Simulation summary

compound; case; theory; electron affinity χ [eV]
SnS; sheet; r2SCAN; 3.09